DFT results

| Formula | Space group | System | Functional | Remark | Result |
|---|---|---|---|---|---|
| A-La2O3 | - | complex of a vacant La site and a Hf-on-La substitution (VLa–HfLa), charge +1, spin 1/2, about C1 symmetry, nucleus: O with 1 O at 1.33 Å and 5 La at 2.75 to 2.95 Å, 1.33 Å from the atom with the most spin | PBEsol on HSE06 geometries | a lower, rearranged state exists | isotropic part of the ¹⁷O hyperfine tensor -14.4 MHz; ¹⁷O anisotropic HFCC A_aniso (A∥ = A_iso + 2A_aniso) -60.0 MHz; net spin within the atom's Voronoi cell 0.357 electrons |
| 2H-MoS2 | - | complex of a Ta-on-Mo substitution and a F-on-S substitution (TaMo–FS), 2H polytype, at the measured lattice, charge 0, atom: Ta with 1 F at 2.19 Å and 5 S at 2.41 to 2.43 Å, part of the defect | r2SCAN ΔSCF | such values missed their lab check, which had only other elements; the frozen core may make Ta's shifts 10 to 20% too large | Ta 4f core-level binding energy shift relative to substitutional Ta on the Mo site in charge state -1 0.83 eV; initial-state Ta 4f binding-energy shift with respect to the Ta_Mo defect with charge -1 0.85 eV; final-state component of the Ta 4f CLS (vs. Ta_Mo with q = -1) -0.02 eV |
| polar orthorhombic (Pca21) HfO2 with Al on 12.5% of the cation sites and W on 6.25% of the cation sites | - | stress-free, one quasi-random Hf26Al4W2O64 cell, uniform polarization reversal through the tetragonal structure | LDA | the same calculation in r2SCAN+rVV10 missed its lab check; probably an upper bound; the tetragonal structure is distorted; real films switch at far lower fields | E_c (intrinsic, max. path slope, forward) 12.7 MV/cm; homogeneous-switching coercive field from the path's steepest slope, backward 25.7 MV/cm |
| a-In-Ga-O (cation ratio In:Ga = 1:5) | - | Ga atom (with a share of the trapped electrons; neighbours O at 1.84, 1.90 and 1.91 Å; nearest metal Ga at 2.47 Å; 1.73 Å from the defect) at an O vacancy (charge 0; the missing O was bonded to 3 Ga; nearest metals Ga at 1.4 Å, Ga at 1.7 Å, Ga at 2.1 Å, Ga at 3.1 Å and Ga at 3.6 Å) | r2SCAN | not checked against measurements; a learned potential made the glass; with the core hole its sign may differ | Ga 1s binding energy shift without final-state effects, relative to the Ga average in the defect-free film 0.03 eV; change in the atom's initial-state Ga 1s binding energy on introducing the defect -0.01 eV |
| CuAu-I ordered InGaAs2 | P-4m2 | Ag on Ga's site, an ordered alloy, in its lowest form at each charge | HSE06 | not checked against measurements | (1−/2−) defect level above the top of the valence band 0.48 eV; pressure derivative of the (-1/-2) level position above the valence-band maximum 14 meV/GPa; d[E_C − ε(-1/-2)]/dP 90 meV/GPa |
| H loss from SiH2Cl2* to give SiHCl2* and H* on the Si-terminated (110) facet of Mo3Si already carrying 17.0 O adatoms per nm² | - | simulation cell of 1.35 nm² in the surface plane | rev-vdW-DF2 | the layer has a lower arrangement that the search missed; the barrier may be too high, as the path starts above the reactants' lowest state; the surface itself rearranges; counts from the reactant's rearranged layer; the top may be too high, as its layer is in a higher form than the reactant's; the search may have missed a lower arrangement of the layer; may include a further rebuilding of the surface | length of the breaking Si-H bond in the transition state 1.83 Å; modulus of the imaginary harmonic frequency of the transition structure on a rigid slab 335 cm⁻¹; Bader charge on the adsorbate in the transition state (net) -0.14 e; zero-point energy contribution to the forward activation barrier -0.05 eV |
| ZnS | P6_3mc | wurtzite phase, under uniaxial tensile stress in the [10-10] direction | r2SCAN | - | strain energy at 1% tensile strain 0.6 meV/atom; strain energy at 2.5% tensile strain 3.8 meV/atom; strain energy at 5% tensile strain 14.9 meV/atom; strain energy at 7.5% tensile strain 32.6 meV/atom; strain energy at 10% tensile strain 56.5 meV/atom; strain energy at 12.5% tensile strain 85.8 meV/atom |
| gas-phase dissociative ionization e⁻ + IrCp(CO)(thf) → Ir(CO)(thf) + Cp⁺ + 2 e⁻ | - | thf: tetrahydrofuran | B2GP-PLYP-D3(BJ)//ωB97X-D3(BJ) | not checked against measurements | thermochemical reaction threshold ΔE(0 K) 11.23 eV |